ωB97M-V/SMD//B3LYP-D4 with 12 explicit outer waters gives the aqueous equilibrium [Ga(H2O)6]³⁺ + C5H7NO4²⁻ ⇌ [Ga(C5H7NO4)(H2O)3]⁺ + 3 H2O (ligand, in any protonation state: L-glutamate) (remark: this method missed its lab check; the method's mean absolute error on like measurements is 2.5 log units) a binding constant expressed as log10 K at 25 °C of 10.8 and a standard reaction Gibbs energy at 25 °C of -61.5 kJ mol⁻¹. r2SCAN gives 3C-SiC (F-43m) with Zn on 6.25% of the C sites (3.0×10²¹ cm⁻³) (periodic array of neutral dopants, at the undoped r2SCAN lattice, no spin-orbit coupling) (remark: not checked against measurements; the valence band edge is ill-defined) a calculated mean energy of the lowest minority-spin impurity band in the gap above the valence band edge of 1.55 eV, a calculated lowest minority-spin in-gap impurity band, lower edge relative to the valence band maximum of 1.37 eV, a calculated EIB,top − E_VBM for the lowest minority-spin in-gap impurity band of 2.01 eV, a filling fraction of the lowest-lying minority-spin impurity band within the gap of 84 %, a PDOS weight on Zn of the lowest minority-spin in-gap impurity state of 28 % and a contribution of the neighbors of Zn to the lowest minority-spin impurity band in the gap of 31 %. r2SCAN predicts that a Ga atom (neighbours O at 1.85, 1.87, 2.00 and 2.30 Å; H at 1.58 Å; nearest metal Ga at 3.00 Å; 1.58 Å from the defect) at an O vacancy holding two H (charge 0; as two H on metals; the missing O was bonded to 3 Ga; nearest metals Ga at 1.8 Å, Ga at 1.9 Å, Ga at 2.0 Å, Ga at 2.8 Å and Ga at 3.2 Å) in Ga2O3 in the amorphous state (remark: not checked against measurements; a learned potential made the glass; with the core hole its sign may differ) has an initial-state Ga 1s core-level binding energy shift relative to the Ga average in the defect-free film of 0.00 eV and an initial-state contribution to the Ga 1s binding energy shift, referenced to the same atom with no defect present of 0.06 eV. HSE06 gives Mo on W's site next to interstitial H in 2H-WS2 [P63/mmc] (2H polytype, at the measured lattice, charge +1, Cs symmetry, local vibrational mode: the 2nd highest of 5) an ω_harm of 1598 1/cm. r2SCAN+rVV10 gives the reaction Si-N + HCl → Si-Cl + H-N of one molecule with one Si-N bond in amorphous Hf2Si2O5N2 (at one 1.75 Å bond picked for a low transition state, with the attacked Si bonded to 2 O and 2 N, and the leaving N to 3 Si at angles of 110° and 120° to the bond, with the molecule beside it, before it reacts) (remark: a learned potential made the glass; other bonds change too) a Bader atomic charge Q of the attacked silicon centre of 3.15 e, a Bader charge q(N) of the leaving atom of -2.30 e, a partial charge (Bader) on the molecule's Cl of -0.60 e and an atoms-in-molecules (AIM) net charge of the transferred hydrogen of 0.56 e. harmonic transition-state theory on r2SCAN+rVV10//rev-vdW-DF2 predicts that the reaction cyclo[C(C(CH)(CH3))CHCHC(CH3)(O)CHCH]* + O* → cyclo[C(C(CH)(CH3))CCHC(CH3)(O)CHCH]* + OH* on Ru(10-11) (remark: the same calculation in rev-vdW-DF2 missed its lab check on barriers) has a lg(kf/s⁻¹) at 200 °C, site-normalised, unit coverages of -3.6 and a lg(kf/s⁻¹) at 300 °C, site-normalised, unit coverages of -0.6. r2SCAN gives the (V_N + H_i) complex in beta-Si3N4 (N site surrounded by 3 Si atoms averaging 1.74 Å away, m_tot(q = -2) = 0 μB, m_tot(q = -3) = 1 μB) (remark: this method missed its lab check) a charge-state transition level (-2/-3) referenced to the VBM of 4.94 eV and a charge-state transition level (-2/-3) under the CBM of 0.05 eV. PBEsol ΔSCF on r2SCAN+rVV10 geometries gives a C atom (bonded to H, 2 C and Ru, and to Co of the surface) of intact adsorbed RuCp2 on bare Co(0001) slab (adsorption density 1.19 nm⁻²) (remark: not checked against measurements; partly dissociated, with a bond stretched by over 18%; at best metastable, as a reacted form is lower) a C 1s core-level shift relative to C bonded to H, 2 C and Ru in gas-phase RuCp2 (adsorbate-free surface's work function added) of -0.78 eV.